Fe2Co3 in R-3m, (0001) surface, 4.0 Å film; DFT (PBEsol); density of electronic states g(E) within roughly 0.2 eV on either side of the Fermi level: 1.125 states/eV per atom; near-E_F spin polarization: -75.80 %; maximum local spin moment: 2.668 μ_B; orbital contribution to the magnetic moment of the most magnetic element: 0.049 μ_B
Rh3Cu in R-3m, (11-20) surface, 5.3 Å film; DFT (r2SCAN); density of electronic states g(E) within roughly 0.2 eV on either side of the Fermi level: 1.794 states/eV per atom
SrMg2Zn2 in I4/mmm; DFT (PBEsol); density of electronic states g(E) within roughly 0.2 eV on either side of the Fermi level: 0.600 states/eV per atom
CaMgIn in P4/nmm, (100) surface, 13.4 Å film; WC (remark: doubtful); density of electronic states g(E) within roughly 0.2 eV on either side of the Fermi level: 0.514 states/eV per atom